Computed values

We ran DFT (PBEsol) on monoclinic tungsten diphosphide (-1.5% strain applied along the [100] axis) and found that its longest P bond length in the first coordination shell is 2.748 Å and its mean transverse strain ε_trans is 0.344 %.
When murashkoite (iron monophosphide) is calculated with DFT (PBEsol), the longest P bond length in the first coordination shell is 2.571 Å.
We ran DFT (PBE) on GaAl₂N₂P in P2₁, No. 4 (+3% strain applied along the [100] axis) and found that its longest P bond length in the first coordination shell is 2.376 Å and its mean transverse strain ε_trans is -0.767 %.
We ran DFT (PBEsol) on Na₃MnCPO₇ in P2₁/m, No. 11 (+1% strain applied along the [001] axis) and found that its longest P bond length in the first coordination shell is 1.561 Å and its mean transverse strain ε_trans is -0.363 %.
When ordered Ta₀.₅Nb₀.₅P in Pmm2, No. 25 (-0.5% strain applied along the [100] axis) is calculated with DFT (PBEsol), the longest P bond length in the first coordination shell is 2.523 Å and the mean transverse strain ε_trans is 0.133 %.
We ran DFT (PBEsol) on In3GaP4 in Pmmm and found that its longest P bond length in the first coordination shell is 2.684 Å.
When Ga4P3Sb in Amm2 (+1% uniaxial strain along [100]) is calculated with DFT (PBE), the longest P bond length in the first coordination shell is 2.478 Å and the mean transverse strain ε_trans is -0.216 %.
We ran r2SCAN meta-GGA on o-zirconium ruthenium phosphide and found that its longest P bond length in the first coordination shell is 2.764 Å.
When Al8P7As in Pmm2 (+2% uniaxial strain along [010]) is calculated with DFT (PBE), the longest P bond length in the first coordination shell is 2.412 Å and the mean transverse strain ε_trans is -0.504 %.
We ran DFT-LDA on In₄PBi₃ in Amm2, No. 38 (-0.5% strain applied along the [010] axis) and found that its longest P bond length in the first coordination shell is 2.974 Å and its mean transverse strain ε_trans is 0.239 %.
We ran DFT (PBEsol) on InAlPSb in Pmm2 (-1% uniaxial strain along [001]) and found that its longest P bond length in the first coordination shell is 2.578 Å and its mean transverse strain ε_trans is 0.339 %.
We ran DFT (PBEsol) on Ni2PAs in Amm2 (-0.5% biaxial strain in the (001) plane) and found that its longest P bond length in the first coordination shell is 2.368 Å and its ε⊥ (normal to the (001) plane) is 0.562 %.